| Formula | Space group | Functional | Result |
|---|---|---|---|
| Fe5Ni3 | Fmmm | r2SCAN meta-GGA | imaginary part of the interband dielectric function at 0.5 eV 50; imaginary part of the interband dielectric function at 0.75 eV 28; imaginary part of the interband dielectric function at 1 eV 24; imaginary part of the interband dielectric function at 1.25 eV 24; imaginary part of the interband dielectric function at 1.5 eV 24; imaginary part of the interband dielectric function at 2 eV 22 |
| VMnCoSi | F-43m | r2SCAN meta-GGA | heat of formation -0.40 eV/atom |
| HfAuAl | F-43m | r2SCAN meta-GGA | shortest Au–Al bond length 2.71 Å; shortest Hf–Au bond length 2.71 Å |
| Na8Bi2Te | No. 71 | r2SCAN+rVV10 | VB1–VB2 splitting 0.18 eV |